| crystal | space group | case | functional | remark | result |
|---|---|---|---|---|---|
| a-InGaZnO4 at a low density of 5.24 g/cm³ | - | O atom (bonded to 2 In and 2 Zn; 2.55 Å from the defect) at interstitial H (charge -1; as H on metal; nearest metals In at 1.8 Å, Zn at 2.0 Å, Zn at 2.4 Å, Zn at 2.5 Å and In at 3.2 Å) | LAK on r2SCAN geometries | such values missed their lab check; a learned potential made the glass; usually not the lowest form at this charge | nuclear quadrupole coupling constant C_Q of ¹⁷O 2.11 MHz |
| amorphous form of Ga2O3 | - | Ga atom (neighbours O at 1.85, 1.90, 1.93, 1.96 and 2.13 Å; nearest metal Ga at 2.78 Å; 4.44 Å from the defect) at an O vacancy (charge +1; the missing O was bonded to 2 Ga; nearest metals Ga at 1.8 Å, Ga at 1.9 Å, Ga at 2.6 Å, Ga at 3.6 Å and Ga at 3.6 Å) | r2SCAN | not checked against measurements; a learned potential made the glass; the structure isn't a minimum in HSE06; this method's Ga and In couplings were 30 to 70% too small in two measured radicals; the isotropic part lacks core polarization; this form is never the stable one in HSE06 | Fermi contact term of the ⁶⁹Ga nucleus 43.8 MHz; principal hyperfine parameter Aii(⁶⁹Ga), smallest by absolute value 42.6 MHz; intermediate-magnitude principal value of the ⁶⁹Ga hyperfine tensor 43.0 MHz; gallium-69 principal hyperfine parameter A of largest magnitude 45.9 MHz |
| amorphous Al2O3 | - | reaction Al-O + H2S → Al-SH + H-O of one molecule with one Al-O bond, at one 1.82 Å bond picked as typical, with the attacked Al bonded to 5 O, and the leaving O to 3 Al at angles of 118° and 132° to the bond, in the product | r2SCAN+rVV10 | a learned potential made the glass; other bonds change too; the attacked bond doesn't fully break | Bader effective charge of the Al being attacked 2.50 e; atoms-in-molecules (AIM) net charge of the leaving oxygen -1.52 e; Bader effective charge of the S atom originating from the molecule -1.13 e; Bader charge on the transferred H atom 0.64 e |
| beta-trisilicon tetranitride | P63/m | Mg–vacancy defect pair (Mg_{Si}–V_{N}), net charge -2, electron spin 1/2, host N site with 3 bonds to Si averaging 1.73 Å, symmetry close to Cs | HSE06 | - | total spin population on the Mg atoms 0.08 electrons; total spin population on the N atoms 0.28 electrons; total spin population on the Si atoms 0.64 electrons |
| TiBr4···HCOOH precursor complex on the gas-phase protolysis pathway to Ti(HCOO)Br3 + HBr | - | S = 0 | PBE0-D3(BJ)//ωB97X-D3(BJ) | not checked against measurements | enthalpy change from the free reactants at 298 K -34.7 kJ mol⁻¹ |
| antipolar orthorhombic (Pbca) Hf0.5Zr0.5O2 doped with 6.25 cat.% Si | - | εxx = εyy = +3% referred to the polar phase's (111) plane, this phase's own lowest-energy orientation, one SQS realization, Hf15Zr15Si2O64 | r2SCAN | not checked against measurements | E − E(monoclinic film) 96.6 meV per formula unit |
| dissociation of adsorbed CH3CH into adsorbed CH3 and CH on the Si-terminated CoSi2(111) surface | - | - | rev-vdW-DF2 | not checked against measurements | reaction energy with each species adsorbed separately 0.63 eV |
| silicon (100) surface (2×1) whose dimers each carry one hydrogen atom and one OH group, with all the groups on the same side of the row | - | N atom (in N2, which has no bond to the surface; bonded to N; one of 2 alike) of reacted N2O (split into N2 (with no bond to the surface) and O (on Si)), adsorbed at an areal density of 0.85/nm² | r2SCAN ΔSCF on r2SCAN+rVV10 geometries | not checked against measurements; other products may be lower | N 1s core-level shift in the initial-state approximation (referenced to N bonded to N in gas-phase N2O) 0.41 eV |